{"formula": "TaSn2Se4Te2", "sg": "C2/m, monoclinic", "xc": "PBEsol", "average DOS within approximately ±0.4 eV of the Fermi level [states/eV per atom]": 0.414}
{"formula": "Mo2Ti2S5Te3", "sg": "P3m1, trigonal", "case": "+0.75% uniaxial strain along [1-100]", "xc": "HSE06+D3(BJ)", "average DOS within approximately ±0.4 eV of the Fermi level [states/eV per atom]": 0.213, "E(ε) − E(0) [meV per atom]": 0.213, "applied uniaxial stress (σ > 0 for tension) [GPa]": 0.846}
{"formula": "ordered Na0.75Li0.25Br", "sg": "Pm-3m, cubic", "xc": "HSE06@PBE", "computed E_g [eV]": 5.44}
{"formula": "ordered Al2Te0.5S2.5", "sg": "P1, triclinic", "xc": "r²SCAN+D3(BJ)", "effective mass of electrons [mₑ]": 0.43}
{"formula": "SnAlMg6", "sg": "Amm2, orthorhombic", "xc": "r2SCAN", "average DOS within approximately ±0.2 eV of the Fermi level [states/eV per atom]": 0.320}
{"formula": "GaNaAs", "sg": "C2/m, monoclinic", "case": "+1.12% shear strain between [001] and [010]", "xc": "MS0", "E(ε) − E(0) [meV per atom]": -0.313, "shear stress [GPa]": 0.091}
{"formula": "3C-SiC", "sg": "F-43m", "case": "+0.5% biaxial strain in the (110) plane", "xc": "r2SCAN", "wavenumber of the lowest-lying optical phonon at the Brillouin zone centre (negative if imaginary) [1/cm]": 786.2}
{"formula": "NaAgSe", "sg": "F-43m", "xc": "TASK", "effective mass of electrons [mₑ]": 0.16}